crystal  space group  case  theory  result
Al2SSe2  Cc  -1% biaxial strain parallel to (010)  PET-MAD-S 1.6 (machine-learned potential)  energy relative to the unstrained cell 1.212 meV/atom; mean in-plane stress, positive in tension -0.795 GPa
Ca2Rh3As  R-3m  +1% biaxial strain in the (0001) plane  PET-OMAD-S (machine-learned potential)  volume 17.4 Å³/atom